First-principles data

[HSEsol] BiTeI in P63mc: calculated smallest direct gap = 1.698 eV; vs experiment: BiTeI (P-3m1): band gap = 0.38 eV
[GGA-PBE] rhombohedral Bi2Se3, (0001) biaxial strain, ε = +3% (remark: doubtful: the gap is so narrow that the bands may be crossed or inverted): calculated smallest direct gap = 0.021 eV; vs experiment: unstrained Bi2Se3 (tetradymite, R-3m): band gap = 0.27 eV (298 K)
[GW (G₀W₀@PBEsol)] α-quartz-type CO2: calculated smallest direct gap = 9.292 eV
[HSE06@PBE] K2Se3 in Cmc21, (010) biaxial strain, ε = -1%: calculated smallest direct gap = 1.402 eV
[HSE06@PBE] Ga4Al3As7 in Cm: calculated smallest direct gap = 1.991 eV
[B3LYP] wurtzite BAs: calculated smallest direct gap = 3.502 eV; vs experiment: BAs (F-43m): smallest direct gap = 4.12 eV (298 K, ellipsometry)
[HSE06@PBE] HfZrSi2O8 in I-4m2, under uniaxial strain of +2.4% in the [100] direction: calculated smallest direct gap = 7.090 eV
[HSE] ordered Hf0.5Ti0.5O2 in Pc, (001) biaxial strain, ε = -0.8%: calculated smallest direct gap = 4.747 eV
[HSE06@PBE] ordered CdS0.5Se0.5 in R3m, +1.5% biaxial strain in (0001), no Poisson relaxation: calculated smallest direct gap = 1.476 eV
[optB88-vdW] TiF2Br2 in Cmmm: calculated smallest direct gap = 0.534 eV
[GGA-PBEsol] TiGe3O8 in Pmmm, on the lattice of SnGe3O8: calculated smallest direct gap = 0.751 eV
[PBE0@PBE] ordered Ge0.5Sn0.5Se2, nanosheet, in-plane εxx = εyy = +0.8%: calculated smallest direct gap = 1.624 eV